When hexagonal In₃Lu₅ in P6₃/mcm (cell and coordinates from the r²SCAN meta-GGA) is calculated with r2SCAN with spin–orbit coupling + Boltzmann transport with a constant mean free path (remark: the same calculation in r2SCAN missed its lab check; a lower, magnetic state may exist; a component's sign depends on the scattering that is assumed), the normal Hall coefficient at 295 K (low field along a, negative for n-type conduction) is 3.82 ×10⁻¹⁰ m³/C, the ordinary Hall coefficient R0 in the low-field limit (T = 295 K, H ∥ c, negative for electrons) is -3.03 ×10⁻¹⁰ m³/C and the ordinary Hall coefficient R0 in the weak-field limit at 295 K, averaged over directions (negative for electron-like carriers) is 1.54 ×10⁻¹⁰ m³/C.
We ran r2SCAN with spin–orbit coupling + Boltzmann transport with a constant mean free path on hexagonal BaSnZn in P6₃/mmc (cell and coordinates from the r²SCAN meta-GGA) (remark: the same calculation in r2SCAN missed its lab check; the mean Hall coefficient's sign depends on the scattering that is assumed; so anisotropic that a polycrystal's value can lie far from the mean) and found that its normal Hall coefficient at 295 K (low field along a, negative for n-type conduction) is -44.1 ×10⁻¹⁰ m³/C, its ordinary Hall coefficient R0 in the low-field limit (T = 295 K, H ∥ c, negative for electrons) is 13.7 ×10⁻¹⁰ m³/C and its ordinary Hall coefficient R0 in the weak-field limit at 295 K, averaged over directions (negative for electron-like carriers) is -24.8 ×10⁻¹⁰ m³/C.
We ran HSE06 + Boltzmann transport with a constant relaxation time on SrIn4 in C2/m (r2SCAN structure, axes b < c < a) (remark: the same calculation in r2SCAN missed its lab check on Hall coefficients for a constant mean free path; the mean Hall coefficient's sign depends on the scattering that is assumed; so anisotropic that a polycrystal's value can lie far from the mean) and found that its ordinary Hall coefficient R0 in the weak-field limit at 295 K, averaged over directions (negative for electron-like carriers) is 2.73 ×10⁻¹⁰ m³/C.
When monoclinic Ge₂Os in C2/m (crystal structure from r²SCAN, cell edges b, c, a in order of increasing length) is calculated with LAK + Boltzmann transport with a constant mean free path (remark: the same calculation in r2SCAN missed its lab check; its Fermi surface is small, so slight doping could change this greatly; it has a gap, or nearly one, in some functional, so may be no metal; a component's sign depends on the scattering that is assumed; so anisotropic that a polycrystal's value can lie far from the mean), the ordinary Hall coefficient R0 in the weak-field limit at 295 K, averaged over directions (negative for electron-like carriers) is -29.0 ×10⁻¹⁰ m³/C.
When trigonal Al₂Ge₂Y in P-3m1 (cell and coordinates from the r²SCAN meta-GGA) is calculated with HSE06 + Boltzmann transport with a constant relaxation time (remark: the same calculation in r2SCAN missed its lab check on Hall coefficients for a constant mean free path; so anisotropic that a polycrystal's value can lie far from the mean), the normal Hall coefficient at 295 K (low field along a, negative for n-type conduction) is -4.31 ×10⁻¹⁰ m³/C, the ordinary Hall coefficient R0 in the low-field limit (T = 295 K, H ∥ c, negative for electrons) is -1.70 ×10⁻¹⁰ m³/C and the ordinary Hall coefficient R0 in the weak-field limit at 295 K, averaged over directions (negative for electron-like carriers) is -3.44 ×10⁻¹⁰ m³/C.
When Pd7P3 in R-3 (r2SCAN structure) is calculated with LAK + Boltzmann transport with a constant relaxation time (remark: the same calculation in r2SCAN missed its lab check on Hall coefficients for a constant mean free path; the mean Hall coefficient's sign depends on the scattering that is assumed), the normal Hall coefficient at 295 K (low field along a, negative for n-type conduction) is -5.22 ×10⁻¹⁰ m³/C, the ordinary Hall coefficient R0 in the low-field limit (T = 295 K, H ∥ c, negative for electrons) is -3.33 ×10⁻¹⁰ m³/C and the ordinary Hall coefficient R0 in the weak-field limit at 295 K, averaged over directions (negative for electron-like carriers) is -4.59 ×10⁻¹⁰ m³/C.
We ran LAK + Boltzmann transport with a constant mean free path on Y3Ge5 in Fdd2 (r2SCAN structure, axes a < c < b) (remark: the same calculation in r2SCAN missed its lab check; a component's sign depends on the scattering that is assumed; so anisotropic that a polycrystal's value can lie far from the mean) and found that its normal Hall coefficient at 295 K (low field along a, negative for n-type conduction) is 7.24 ×10⁻¹⁰ m³/C, its weak-field ordinary Hall coefficient at 295 K with the magnetic field along the b axis is 9.53 ×10⁻¹⁰ m³/C, its ordinary Hall coefficient R0 in the low-field limit (T = 295 K, H ∥ c, negative for electrons) is 1.54 ×10⁻¹⁰ m³/C and its ordinary Hall coefficient R0 in the weak-field limit at 295 K, averaged over directions (negative for electron-like carriers) is 6.11 ×10⁻¹⁰ m³/C.
We ran r2SCAN with spin–orbit coupling + Boltzmann transport with a constant mean free path on CsCl-type AlOs (cell and coordinates from the r²SCAN meta-GGA) (remark: the same calculation in r2SCAN missed its lab check) and found that its normal Hall coefficient at 295 K (low field, negative for n-type conduction) is 1.37 ×10⁻¹⁰ m³/C.